Ca$_{3}$LaPt$_{8}$ (R3m, no. 160) / r²SCAN (remark: metallic, and in good metals electrons carry most of the heat) / Pugh's ratio B/G: 2.40 / longitudinal speed of sound: 4.18 km s⁻¹ / shear sound velocity: 2.16 km s⁻¹ / mean sound speed: 2.42 km s⁻¹ / Debye temperature: 270 K / minimal lattice thermal conductivity (k$_{min}$): 0.66 W m-1 K-1
Na$_{3}$Ag$_{5}$F$_{8}$ (R-3m, no. 166) / r²SCAN shifted to the HSE06 gap / computed optical absorption onset relative to E$_{g}$: 1.57 eV / photon energy at which the direct absorption coefficient reaches 10 μm⁻¹: 5.36 eV / linear absorption coefficient (direct transitions, 589 nm): 0.018 per μm / theoretical maximum power conversion efficiency of a 0.5 μm thick solar cell from direct absorption: 2.0 %
C10H18N2O5 (P21) / r²SCAN+rVV10 / N 2p orbital occupancy per atom: 3.8 / centroid of the occupied N 2p PDOS (E$_{VBM}$ = 0): -6.09 eV
ScMg$_{2}$Zn (Cmcm, no. 63) / r²SCAN / ρλ along the worst axis: 16.5 ×10⁻¹⁶ Ω m²
ZnCoFe$_{4}$O$_{8}$ (R3m, no. 160) / r²SCAN+U / mean atomic volume: 10.7 Å^3/atom
In$_{2}$VCl$_{5}$ (Imm2, no. 44) / r²SCAN+U+rVV10 shifted to the HSE06 gap / refractive index along the a axis at 589 nm: 2.05 / refractive index along the b axis at 589 nm: 2.08 / RI at 589 nm (along c): 2.04
BaMnNpO$_{5}$ (C2/c, no. 15) / r²SCAN+U / on-site magnetic moment m_Mn: 3.96 μB / on-site magnetic moment m_Np: 1.23 μB
Tb3DyN4 (Pm-3m, #221) / r²SCAN / n-type DOS effective mass: 0.53 m_0 / electron effective density of states (Nc) at 300 K: 9.6e+18 per cm³ / gap to the next-higher conduction band: 0.00 eV / m$_{h}$*: 0.47 m_0 / m*$_{DOS}$,h: 1.2 m_0 / N$_{V}$ (300 K): 3.2e+19 per cm³
K2HfOsO6 (Fm-3m, #225) / r²SCAN / net spin moment: 0.00 μB per atom
CsMgFe2Cl8 (P-1) / r²SCAN+U+rVV10 shifted to the HSE06 gap / computed optical absorption onset relative to E$_{g}$: 0.12 eV / photon energy at which the direct absorption coefficient reaches 10 μm⁻¹: 3.56 eV / linear absorption coefficient (direct transitions, 589 nm): 0.00 per μm / theoretical maximum power conversion efficiency of a 0.5 μm thick solar cell from direct absorption: 11.7 %
Ta$_{4}$Nb$_{3}$Au$_{2}$ (C2/m, no. 12) / r²SCAN / plasma frequency: 3.36 eV / Fermi velocity v$_{F}$ (rms): 3.01 ×10⁵ m/s / ρ$_{0}$ × λ: 14.4 ×10⁻¹⁶ Ω m² / smallest intraband plasma frequency: 2.97 eV / maximum plasma frequency: 3.85 eV / product of resistivity and electron mean free path along the most favourable axis: 11.4 ×10⁻¹⁶ Ω m²
Y$_{6}$In$_{2}$CO (Fm-3m, no. 225) / r²SCAN / absorptive part of the interband relative permittivity at 3 eV: 12 / absorptive part of the interband relative permittivity at 5 eV: 6.4